CdZnS2 [P3m1], biaxially strained by -3% in the (11-20) plane / PET-OMAD-S (machine-learned potential) (remark: without LO-TO splitting) / maximum zone-center phonon frequency (no LO-TO splitting) 338 1/cm
C [Fd-3m], biaxially strained by +1% in the (001) plane, cell otherwise fixed / GGA-PBE (remark: without LO-TO splitting) / maximum zone-center phonon frequency (no LO-TO splitting) 1271 1/cm; vs experiment: unstrained C (diamond, Fd-3m): highest zone-centre phonon = 1332 cm⁻¹ (single crystal, T2g, Raman)
SnSiSSe3, sheet / GGA-PBEsol (remark: without LO-TO splitting) / maximum zone-center phonon frequency (no LO-TO splitting) 422 1/cm
InGaNAs [I212121] / PBE+D3(BJ) (remark: without LO-TO splitting) / maximum zone-center phonon frequency (no LO-TO splitting) 497 1/cm
WGe [P-6m2] / GGA-PBE (remark: without LO-TO splitting) / maximum zone-center phonon frequency (no LO-TO splitting) 271 1/cm
antiperovskite Ti3AlN, uniaxially strained by +2% along [110] / GGA-PBEsol (remark: without LO-TO splitting) / maximum zone-center phonon frequency (no LO-TO splitting) 675 1/cm
ScInGa2O6 [P-3m1], biaxially strained by -1% in the (10-10) plane / GGA-PBEsol (remark: without LO-TO splitting) / maximum zone-center phonon frequency (no LO-TO splitting) 681 1/cm
ZrAu2 [I4/mmm] / PET-OMat-S (machine-learned potential) (remark: without LO-TO splitting) / maximum zone-center phonon frequency (no LO-TO splitting) 171 1/cm